According to v2-sregTM, LaCuO3 [R-3c] ((0001) biaxial strain, ε∥ = +1%, ε⊥ = 0) has a density of states within about 0.2 eV of the Fermi energy of 0.272 states/eV per atom.
According to r2SCAN, AuSn2Bi [P4/mmm] has a density of states within about 0.2 eV of the Fermi energy of 0.460 states/eV per atom, a mean magnitude of the group velocity on the Fermi surface of 10.43 10⁵ m/s and a structural energy difference relative to the P21/m form of 65.89 meV atom⁻¹.
According to AM05, OsRhPtNi [Pmmm] has a density of states within about 0.2 eV of the Fermi energy of 1.430 states/eV per atom and a mean magnitude of the group velocity on the Fermi surface of 3.166 10⁵ m/s.
According to vdW-DF-C09, rock-salt ZnTe [Fm-3m] has a density of states within about 0.2 eV of the Fermi energy of 0.482 states/eV per atom and a mean magnitude of the group velocity on the Fermi surface of 6.365 10⁵ m/s.